Computed values

r²SCAN run on ruthenium metal (Ru) (P6₃/mmc), Si on one Ru site paired with F displaced from the center of a second, vacant Ru site, 96-atom host supercell (remark: this method missed its lab check on indium's pairs in Cu and Ag; may include binding to the vacancy beside F; the interaction reaches far, so further shells and periodic images may matter) finished: maximum binding energy among the configurations examined (attraction positive) = 0.408 eV
r²SCAN run on Co (Fm3̄m), Mn_Co-C_i pair, 108-site supercell (remark: not checked against measurements; r2SCAN overstates cobalt's moment) finished: maximum binding energy among the configurations examined (attraction positive) = 0.237 eV
PBEsol on rescaled r2SCAN geometries run on NiSi (Pnma), Pt_Ni-H_i pair, MnP type structure, 96-site supercell, 2.18 Å apart, sharing 1 host neighbour, H beside 2 Ni and 2 Si (remark: not checked against measurements) finished: pair binding energy (positive when binding is favorable) = -0.251 eV
r2SCAN+rVV10 run on one Re atom on free-standing monolayer 1T-SnS2 with one S vacancy in the upper face (remark: this method missed its lab check; a lower state that displaces an atom of the sheet isn't counted) finished: binding energy at the most stable site, relative to the free atom (positive = bound) = 5.66 eV, energy relative to bulk Re at its deepest site = 2.30 eV, energy of the lowest-energy site referenced to the adatom on the pristine sheet = -0.94 eV
RPBE on rescaled r2SCAN geometries run on Cu (Fm-3m), Zr-Cl pair (Zr on Cu's site and Cl on Cu's site), 108-site supercell (remark: the same calculation in r2SCAN missed its lab check on indium's pairs in Cu and Ag) finished: maximum binding energy among the configurations examined (attraction positive) = 0.306 eV
HSE06+rVV10 on r2SCAN+rVV10 geometries run on one Cs atom on free-standing monolayer h-BN with a 21.8° tilt boundary of pentagons and heptagons, with N-N bonds (remark: the same calculation in r2SCAN+rVV10 missed its lab check) finished: binding energy at the most stable site, relative to the free atom (positive = bound) = 0.13 eV, energy at the top of the pass-through barrier, relative to the atom far from the sheet = 9.85 eV, energy of the lowest-energy site referenced to the adatom on the pristine sheet = 0.16 eV, ΔE_TS for passing through the sheet (ref. adatom on pristine sheet) = 10.13 eV
RPBE on rescaled r2SCAN geometries run on RuAl (Pm-3m), Ti-C pair (Ti on Al's site and interstitial C), CsCl type structure, 108-site supercell, 4.52 Å apart, sharing 1 host neighbour, C beside 2 Al and 4 Ru (remark: not checked against measurements) finished: pair binding energy (positive when binding is favorable) = -0.023 eV
r²SCAN run on Mo (Im3̄m), complex of substitutional Ru_Mo with off-centre F_Mo, 108-site supercell, 3.30 Å apart, on lattice sites 3.15 Å apart, sharing 2 host neighbours, F beside 5 Mo (remark: this method missed its lab check on indium's pairs in Cu and Ag; may include binding to the vacancy beside F) finished: pair binding energy (positive when binding is favorable) = 0.280 eV
r²SCAN run on Rh (Fm3̄m), Cu_Rh-N_i pair, 108-site supercell, 2.03 Å apart, sharing 4 host neighbours, N beside 5 Rh (remark: not checked against measurements) finished: pair binding energy (positive when binding is favorable) = 0.174 eV
HSE06+rVV10 on r2SCAN+rVV10 geometries run on one Ca atom on a perfect GaS monolayer without a substrate (remark: the same calculation in r2SCAN+rVV10 missed its lab check) finished: binding energy at the most stable site, relative to the free atom (positive = bound) = 1.51 eV, energy at the top of the pass-through barrier, relative to the atom far from the sheet = 0.94 eV
RPBE on rescaled r2SCAN geometries run on AlNi (Pm3̄m), Mn–C complex, with Mn substituting for Al and C sitting off-center in the Ni vacancy,, CsCl type structure, 108-site supercell, 1.90 Å apart, on lattice sites 2.48 Å apart, sharing 3 host neighbours, C beside 1 Ni and 3 Al (remark: not checked against measurements; the lone C has another site of nearly the same energy; may include binding to the vacancy beside C) finished: pair binding energy (positive when binding is favorable) = 0.682 eV
RPBE on rescaled r2SCAN geometries run on Al (Fm-3m), Ru-Ru pair (Ru on Al's site), 108-site supercell, 3.12 Å apart, on lattice sites 2.82 Å apart, sharing 4 host neighbours (remark: the same calculation in r2SCAN missed its lab check on indium's pairs in Cu and Ag; the interaction reaches far, so further shells and periodic images may matter; may not be converged with the k-mesh) finished: pair binding energy (positive when binding is favorable) = 0.065 eV
HSE06+rVV10 on r2SCAN+rVV10 geometries run on Cd adatom on free-standing 1L 1H-WS₂ with one top-face S atom exchanged for O (remark: the same calculation in r2SCAN+rVV10 missed its lab check) finished: binding energy at the most stable site, relative to the free atom (positive = bound) = 0.35 eV, energy at the top of the pass-through barrier, relative to the atom far from the sheet = 7.69 eV, energy of the lowest-energy site referenced to the adatom on the pristine sheet = -0.13 eV, ΔE_TS for passing through the sheet (ref. adatom on pristine sheet) = 7.92 eV
r²SCAN run on Al₂Cu (I4/mcm), O_i-S_i defect pair, θ phase structure, 96-site supercell, 4.91 Å apart, sharing no host neighbours, O beside 4 Al, S beside 4 Al (remark: not checked against measurements; the lone S has another site of nearly the same energy) finished: pair binding energy (positive when binding is favorable) = -0.057 eV
rev-vdW-DF2 on r2SCAN+rVV10 geometries run on one Sr atom on free-standing monolayer 1H-WS2 with a vacancy of one W and all its six S neighbours (remark: the same calculation in r2SCAN+rVV10 missed its lab check; the empty opening is metastable) finished: binding energy at the most stable site, relative to the free atom (positive = bound) = 5.28 eV, energy at the top of the pass-through barrier, relative to the atom far from the sheet = -4.51 eV, energy of the lowest-energy site referenced to the adatom on the pristine sheet = -4.43 eV, ΔE_TS for passing through the sheet (ref. adatom on pristine sheet) = -3.65 eV
rev-vdW-DF2 run on Sc adatom on free-standing 1L 1H-TaS₂ with one top-face S atom exchanged for O (remark: the same calculation in r2SCAN+rVV10 missed its lab check) finished: binding energy at the most stable site, relative to the free atom (positive = bound) = 6.93 eV, energy at the top of the pass-through barrier, relative to the atom far from the sheet = -2.91 eV, energy relative to bulk Sc at its deepest site = -2.81 eV, saddle-point energy for Sc permeation through the sheet, relative to bulk Sc = 1.21 eV, energy of the lowest-energy site referenced to the adatom on the pristine sheet = -0.53 eV, ΔE_TS for passing through the sheet (ref. adatom on pristine sheet) = 3.50 eV